According to r2SCAN, tetragonal CaNb2O6 (P42/mnm, No. 136) (under biaxial strain of -1.2% in the (001) plane) has an out-of-plane strain ε⊥ for the (001) orientation of 0.766 %. At the PBEsol level, YZnFeO4 (R3m) shows a volumetric mass density of 5.338 g/cm^3, an average nearest-neighbor distance ⟨dNN⟩ of 1.969 Å, a lattice parameter along the a axis of 3.478 Å, a unit cell dimension c of 24.42 Å and an Y-site bond length averaged over the 6 nearest neighbours of 2.251 Å. According to r2SCAN, Sc3AlN4 (Cmmm) has a lowest optical phonon frequency at Γ (imaginary shown as negative) of 182.3 cm^-1. According to r2SCAN, a sheet of HfWSe2Te2 has a theoretical energy gap of 0.00 eV.